First-principles data

At the DFT-r2SCAN level, Fe3Pt2PdNi6 [Pmm2] shows a calculated energy gap of 0.00 eV.
At the mBEEF level, monoclinic MgAgScSe3 [No. 8] (using the MgAgGaSe3 cell parameters) shows a calculated minimum vertical band gap of 2.055 eV.
At the DFT-HSE06 level, rhombohedral CaBi2TiO6 [No. 146] (at a pressure of 16 GPa) shows a unit-cell parameter a of 5.662 Å, a length of lattice vector c of 13.28 Å, a density of 8.131 g cm⁻³, an average nearest-neighbor distance ⟨dNN⟩ of 2.018 Å, a shortest bond length from O to its first coordination sphere of 1.872 Å and a distance from oxygen to the furthest atom in its first coordination sphere of 2.287 Å.
According to PET-OMat-S+D3(BJ) (machine-learned potential), trigonal Mo2SSe3 [No. 156] (under biaxial strain of -1.5% in the (0001) plane) (remark: without LO-TO splitting) has a highest-frequency Γ mode without LO–TO splitting of 440 1/cm.